{"compound": "cubic Ba₂GaVO₆", "space_group": "Fm3̄m", "method": "DFT (PBEsol)", "ε_s": 79.1}
{"compound": "tetragonal LiAlO₂", "space_group": "I4̄2d", "system": "using the LiGaO₂ cell parameters", "method": "DFT (PBEsol)", "ε_s": 6.8}
{"compound": "tetragonal ZnSe", "space_group": "P4₂/mnm", "measured": "ZnSe (phase not stated): static permittivity 9.1 (single crystal, low frequency, cubic)", "method": "DFT (PBEsol)", "ε_s": 9.6}
{"compound": "orthorhombic La₂S₂Se", "space_group": "Immm", "method": "DFT (PBEsol)", "ε_s": 13.7}